At the Slack's formula on r2SCAN+rVV10's elastic constants level, the zinc beryllium nitride ZnBe2N2 (No. 139) shows a lattice thermal conductivity at 300 K from the Slack model of 0.8 W/mK.
At the Slack's formula on r2SCAN+rVV10's elastic constants level, the sodium platinum aluminum oxide NaPt2AlO6 (No. 12) shows a lattice thermal conductivity at 300 K from the Slack model of 3.3 W/mK.